compound & symmetry & theory & mixing energy relative to PbTiO₃ and SnTiO₃ in the P4mm structure [meV atom⁻¹] \\
\hline
SnPbTi₂O₆ & I4mm & RPA@r2SCAN & -5.530 \\